transition-state theory on r²SCAN+rVV10 with rev-vdW-DF2's prefactor gives Na/β-Mo2N(001) (single adatom, clean surface) (remark: this method missed its lab check on barriers; the slab's magnetism may be an artefact) a rate constant k_hop(25 °C) per path, easiest direction of 9.9e+09 s⁻¹, a rate constant k_hop(100 °C) per path, easiest direction of 2.9e+10 s⁻¹ and a rate constant k_hop(250 °C) per path, easiest direction of 9.8e+10 s⁻¹.

transition-state theory on PBEsol gives a single H adatom on Zr(0001) (remark: the same calculation in r2SCAN+rVV10 missed its lab check on barriers) a rate constant k_hop(25 °C) per path, easiest direction of 1.6e+08 s⁻¹, a rate constant k_hop(100 °C) per path, easiest direction of 1.6e+09 s⁻¹, a rate constant k_hop(250 °C) per path, easiest direction of 2.4e+10 s⁻¹ and a rate constant k_hop(400 °C) per path, easiest direction of 1.1e+11 s⁻¹.

transition-state theory on r²SCAN+rVV10 predicts that a single H adatom on bare anatase TiO2(101) (remark: this method missed its lab check on barriers) has a rate constant k_hop(25 °C) per path, easiest direction of 110 s⁻¹, a rate constant k_hop(100 °C) per path, easiest direction of 17000 s⁻¹, a rate constant k_hop(250 °C) per path, easiest direction of 5.8e+06 s⁻¹ and a rate constant k_hop(400 °C) per path, easiest direction of 1.5e+08 s⁻¹.

transition-state theory on r²SCAN+rVV10 with PBEsol's prefactor gives isolated Co(ads) on biaxially strained Rh(111) (ε = −3%, compressive) (remark: not checked against measurements; the slab's magnetism may be an artefact) a rate constant k_hop(25 °C) per path, easiest direction of 3.1e+10 s⁻¹ and a rate constant k_hop(100 °C) per path, easiest direction of 7.5e+10 s⁻¹.

transition-state theory on rev-vdW-DF2 with r²SCAN+rVV10's prefactor predicts that a single Mn atom adsorbed on Si(111) with a monolayer of F (one atop each top-layer Si atom) (remark: the same calculation in r2SCAN+rVV10 missed its lab check on barriers; functionals disagree on its spin; an idealized termination) has a rate constant k_hop(25 °C) per path, easiest direction of 3.4e+09 s⁻¹, a rate constant k_hop(100 °C) per path, easiest direction of 1.2e+10 s⁻¹ and a rate constant k_hop(250 °C) per path, easiest direction of 5.4e+10 s⁻¹.

transition-state theory on r²SCAN+rVV10 gives isolated Al(ads) on biaxially strained Ta(110) (ε = −1.5%, compressive) (remark: not checked against measurements) a rate constant k_hop(25 °C) per path, easiest direction of 3e+07 s⁻¹, a rate constant k_hop(100 °C) per path, easiest direction of 3.3e+08 s⁻¹, a rate constant k_hop(250 °C) per path, easiest direction of 5.2e+09 s⁻¹ and a rate constant k_hop(400 °C) per path, easiest direction of 2.4e+10 s⁻¹.

transition-state theory on r²SCAN+rVV10 with PBEsol's prefactor gives Mn/Pt(111) (single adatom, 1.5% biaxial tensile strain) (remark: not checked against measurements; the slab's magnetism may be an artefact) a rate constant k_hop(25 °C) per path, easiest direction of 8.1e+09 s⁻¹, a rate constant k_hop(100 °C) per path, easiest direction of 2.6e+10 s⁻¹ and a rate constant k_hop(250 °C) per path, easiest direction of 9.8e+10 s⁻¹.

transition-state theory on RPBE with r²SCAN+rVV10's prefactor gives a single Ge adatom on Mo(211) (remark: the same calculation in r2SCAN+rVV10 missed its lab check on barriers) a rate constant k_hop(25 °C) per path, easiest direction of 260000 s⁻¹, a rate constant k_hop(100 °C) per path, easiest direction of 6.6e+06 s⁻¹, a rate constant k_hop(250 °C) per path, easiest direction of 2.6e+08 s⁻¹ and a rate constant k_hop(400 °C) per path, easiest direction of 2.1e+09 s⁻¹.

transition-state theory on HSE06//r²SCAN+rVV10 with r²SCAN+rVV10's prefactor predicts that a single P atom adsorbed on the bare (-111) surface of monoclinic HfO2 (remark: the same calculation in r2SCAN+rVV10 missed its lab check on barriers) has a rate constant k_hop(25 °C) per path, easiest direction of 4e-13 s⁻¹, a rate constant k_hop(100 °C) per path, easiest direction of 4.4e-08 s⁻¹, a rate constant k_hop(250 °C) per path, easiest direction of 0.024 s⁻¹ and a rate constant k_hop(400 °C) per path, easiest direction of 37 s⁻¹.

transition-state theory on RPBE gives a single Au adatom on Ni(111) under 1.5% of biaxial compression (remark: not checked against measurements; only a scale, as the barrier is under 3 kT) a rate constant k_hop(25 °C) per path, easiest direction of 6.7e+10 s⁻¹, a rate constant k_hop(100 °C) per path, easiest direction of 1.1e+11 s⁻¹, a rate constant k_hop(250 °C) per path, easiest direction of 2.1e+11 s⁻¹ and a rate constant k_hop(400 °C) per path, easiest direction of 3e+11 s⁻¹.

transition-state theory on RPBE gives Ni/Co(0001) (single adatom, 1.5% biaxial tensile strain) (remark: not checked against measurements; only a scale, as the barrier is under 3 kT) a rate constant k_hop(400 °C) per path, easiest direction of 2e+11 s⁻¹.

transition-state theory on r²SCAN+rVV10 predicts that a single Ti adatom on monolayer h-BN under 3% of biaxial tension (remark: this method missed its lab check on barriers) has a rate constant k_hop(25 °C) per path, easiest direction of 2.9e+08 s⁻¹, a rate constant k_hop(100 °C) per path, easiest direction of 2.1e+09 s⁻¹, a rate constant k_hop(250 °C) per path, easiest direction of 2e+10 s⁻¹ and a rate constant k_hop(400 °C) per path, easiest direction of 6.8e+10 s⁻¹.

transition-state theory on PBEsol with r²SCAN+rVV10's prefactor predicts that a Ta adatom on Os(0001) (remark: the same calculation in r2SCAN+rVV10 missed its lab check on barriers) has a rate constant k_hop(25 °C) per path, easiest direction of 300 s⁻¹, a rate constant k_hop(100 °C) per path, easiest direction of 29000 s⁻¹, a rate constant k_hop(250 °C) per path, easiest direction of 5.3e+06 s⁻¹ and a rate constant k_hop(400 °C) per path, easiest direction of 9.6e+07 s⁻¹.

transition-state theory on RPBE with r²SCAN+rVV10's prefactor predicts that an isolated indium adatom on Ru(0001) at full hydrogen coverage of the fcc hollows (remark: the same calculation in r2SCAN+rVV10 missed its lab check on barriers; only a scale, as the barrier is under 3 kT) has a rate constant k_hop(25 °C) per path, easiest direction of 1.6e+11 s⁻¹, a rate constant k_hop(100 °C) per path, easiest direction of 2.4e+11 s⁻¹, a rate constant k_hop(250 °C) per path, easiest direction of 3.7e+11 s⁻¹ and a rate constant k_hop(400 °C) per path, easiest direction of 4.8e+11 s⁻¹.

transition-state theory on r²SCAN+rVV10 gives a Bi adatom on Ag(100) (remark: this method missed its lab check on barriers) a rate constant k_hop(25 °C) per path, easiest direction of 10 s⁻¹, a rate constant k_hop(100 °C) per path, easiest direction of 1800 s⁻¹, a rate constant k_hop(250 °C) per path, easiest direction of 680000 s⁻¹ and a rate constant k_hop(400 °C) per path, easiest direction of 1.8e+07 s⁻¹.

transition-state theory on rev-vdW-DF2 with r²SCAN+rVV10's prefactor gives a lone V ad-atom directly on GaN(10-10), with no layer in between (remark: the same calculation in r2SCAN+rVV10 missed its lab check on barriers; the adatom is metastable, as it's lower once it enters or rearranges the surface; assumes that the spin changes freely along the path; functionals disagree on its spin) a rate constant k_hop(25 °C) per path, easiest direction of 0.20 s⁻¹, a rate constant k_hop(100 °C) per path, easiest direction of 110 s⁻¹, a rate constant k_hop(250 °C) per path, easiest direction of 150000 s⁻¹ and a rate constant k_hop(400 °C) per path, easiest direction of 7.9e+06 s⁻¹.

transition-state theory on PBEsol with r²SCAN+rVV10's prefactor predicts that atomic Au on a single HfS2 sheet (1T polytype, isolated adatom) (remark: the same calculation in r2SCAN+rVV10 missed its lab check on barriers) has a rate constant k_hop(25 °C) per path, easiest direction of 3.7e+08 s⁻¹, a rate constant k_hop(100 °C) per path, easiest direction of 2.3e+09 s⁻¹, a rate constant k_hop(250 °C) per path, easiest direction of 1.9e+10 s⁻¹ and a rate constant k_hop(400 °C) per path, easiest direction of 5.9e+10 s⁻¹.

transition-state theory on PBEsol gives an Os adatom on Pd(100) (remark: the same calculation in r2SCAN+rVV10 missed its lab check on barriers; the adatom is metastable, as it's lower once it enters or rearranges the surface) a rate constant k_hop(25 °C) per path, easiest direction of 3.2e-14 s⁻¹, a rate constant k_hop(100 °C) per path, easiest direction of 5.3e-09 s⁻¹, a rate constant k_hop(250 °C) per path, easiest direction of 0.0046 s⁻¹ and a rate constant k_hop(400 °C) per path, easiest direction of 9.1 s⁻¹.

transition-state theory on PBEsol predicts that a H adatom on W(211) (remark: the same calculation in r2SCAN+rVV10 missed its lab check on barriers) has a rate constant k_hop(25 °C) per path, easiest direction of 5900 s⁻¹, a rate constant k_hop(100 °C) per path, easiest direction of 450000 s⁻¹, a rate constant k_hop(250 °C) per path, easiest direction of 6.7e+07 s⁻¹ and a rate constant k_hop(400 °C) per path, easiest direction of 1.1e+09 s⁻¹.

transition-state theory on PBEsol with r²SCAN+rVV10's prefactor gives a single Ag adatom on Zn(0001) (remark: the same calculation in r2SCAN+rVV10 missed its lab check on barriers; only a scale, as the barrier is under 3 kT) a rate constant k_hop(25 °C) per path, easiest direction of 1.4e+11 s⁻¹, a rate constant k_hop(100 °C) per path, easiest direction of 2.2e+11 s⁻¹, a rate constant k_hop(250 °C) per path, easiest direction of 3.5e+11 s⁻¹ and a rate constant k_hop(400 °C) per path, easiest direction of 4.6e+11 s⁻¹.

transition-state theory on rev-vdW-DF2 with r²SCAN+rVV10's prefactor gives a Fe monomer on bare AlN(10-10) (remark: the same calculation in r2SCAN+rVV10 missed its lab check on barriers) a rate constant k_hop(25 °C) per path, easiest direction of 7.2e+08 s⁻¹, a rate constant k_hop(100 °C) per path, easiest direction of 3.7e+09 s⁻¹, a rate constant k_hop(250 °C) per path, easiest direction of 2.4e+10 s⁻¹ and a rate constant k_hop(400 °C) per path, easiest direction of 6.9e+10 s⁻¹.

transition-state theory on RPBE with rev-vdW-DF2's prefactor predicts that a single S adatom on bare RuAl(110) (remark: the same calculation in r2SCAN+rVV10 missed its lab check on barriers) has a rate constant k_hop(25 °C) per path, easiest direction of 13 s⁻¹, a rate constant k_hop(100 °C) per path, easiest direction of 2700 s⁻¹, a rate constant k_hop(250 °C) per path, easiest direction of 1.2e+06 s⁻¹ and a rate constant k_hop(400 °C) per path, easiest direction of 3.3e+07 s⁻¹.

transition-state theory on PBEsol with r²SCAN+rVV10's prefactor predicts that a single Au adatom on Ir(111) under 1.5% of biaxial compression (remark: not checked against measurements) has a rate constant k_hop(25 °C) per path, easiest direction of 2.1e+09 s⁻¹, a rate constant k_hop(100 °C) per path, easiest direction of 7.6e+09 s⁻¹ and a rate constant k_hop(250 °C) per path, easiest direction of 3.2e+10 s⁻¹.

transition-state theory on RPBE with r²SCAN+rVV10's prefactor gives one Re atom adsorbed on bare NiSi(010) (Pnma, b < a and b < c) (remark: the same calculation in r2SCAN+rVV10 missed its lab check on barriers; probably depends on the cell's size; the thin slab distorts; the surface is metastable, as it has a lower form) a rate constant k_hop(25 °C) per path, easiest direction of 3.7e-28 s⁻¹, a rate constant k_hop(100 °C) per path, easiest direction of 4.5e-20 s⁻¹, a rate constant k_hop(250 °C) per path, easiest direction of 7.5e-11 s⁻¹ and a rate constant k_hop(400 °C) per path, easiest direction of 9.7e-06 s⁻¹.

transition-state theory on HSE06//r²SCAN+rVV10 with r²SCAN+rVV10's prefactor predicts that a single Ru adatom on 3%-biaxially-tensile-strained monolayer WSe2 (remark: the same calculation in r2SCAN+rVV10 missed its lab check on barriers) has a rate constant k_hop(25 °C) per path, easiest direction of 2.1e-05 s⁻¹, a rate constant k_hop(100 °C) per path, easiest direction of 0.069 s⁻¹, a rate constant k_hop(250 °C) per path, easiest direction of 730 s⁻¹ and a rate constant k_hop(400 °C) per path, easiest direction of 120000 s⁻¹.

transition-state theory on rev-vdW-DF2 with r²SCAN+rVV10's prefactor gives one Na adatom on O/TiN(111) (θ_O = 1 ML, O on the sites of the next N layer) (remark: the same calculation in r2SCAN+rVV10 missed its lab check on barriers; an idealized termination) a rate constant k_hop(25 °C) per path, easiest direction of 1.9e+10 s⁻¹ and a rate constant k_hop(100 °C) per path, easiest direction of 5.3e+10 s⁻¹.

transition-state theory on HSE06//r²SCAN+rVV10 with r²SCAN+rVV10's prefactor predicts that a single Re adatom on clean α-Al2O3(0001) (remark: the same calculation in r2SCAN+rVV10 missed its lab check on barriers) has a rate constant k_hop(25 °C) per path, easiest direction of 9.2e+08 s⁻¹, a rate constant k_hop(100 °C) per path, easiest direction of 4.1e+09 s⁻¹, a rate constant k_hop(250 °C) per path, easiest direction of 2.2e+10 s⁻¹ and a rate constant k_hop(400 °C) per path, easiest direction of 5.7e+10 s⁻¹.

transition-state theory on rev-vdW-DF2 with r²SCAN+rVV10's prefactor predicts that atomic Ag on a single PtS2 sheet (1T polytype, isolated adatom) (remark: the same calculation in r2SCAN+rVV10 missed its lab check on barriers; only a scale, as the barrier is under 3 kT) has a rate constant k_hop(400 °C) per path, easiest direction of 7.8e+10 s⁻¹.

transition-state theory on PBEsol gives a Si adatom on V(110) (remark: the same calculation in r2SCAN+rVV10 missed its lab check on barriers) a rate constant k_hop(25 °C) per path, easiest direction of 1.1e+09 s⁻¹, a rate constant k_hop(100 °C) per path, easiest direction of 6e+09 s⁻¹, a rate constant k_hop(250 °C) per path, easiest direction of 4.2e+10 s⁻¹ and a rate constant k_hop(400 °C) per path, easiest direction of 1.2e+11 s⁻¹.

transition-state theory on r²SCAN+rVV10 predicts that an Os monomer on bare MgO(100) (remark: this method missed its lab check on barriers; functionals disagree on its spin) has a rate constant k_hop(25 °C) per path, easiest direction of 160 s⁻¹, a rate constant k_hop(100 °C) per path, easiest direction of 14000 s⁻¹, a rate constant k_hop(250 °C) per path, easiest direction of 2.2e+06 s⁻¹ and a rate constant k_hop(400 °C) per path, easiest direction of 3.8e+07 s⁻¹.

transition-state theory on RPBE with r²SCAN+rVV10's prefactor gives isolated Ir(ads) on biaxially strained Au(111) (ε = −1.5%, compressive) (remark: not checked against measurements; functionals disagree on its spin; only a scale, as the barrier is under 3 kT) a rate constant k_hop(250 °C) per path, easiest direction of 2.4e+11 s⁻¹ and a rate constant k_hop(400 °C) per path, easiest direction of 3.8e+11 s⁻¹.

transition-state theory on HSE06//r²SCAN+rVV10 with r²SCAN+rVV10's prefactor gives a single In adatom on monolayer MoSe2 (remark: the same calculation in r2SCAN+rVV10 missed its lab check on barriers) a rate constant k_hop(25 °C) per path, easiest direction of 1.7e+09 s⁻¹, a rate constant k_hop(100 °C) per path, easiest direction of 7.2e+09 s⁻¹, a rate constant k_hop(250 °C) per path, easiest direction of 3.6e+10 s⁻¹ and a rate constant k_hop(400 °C) per path, easiest direction of 8.8e+10 s⁻¹.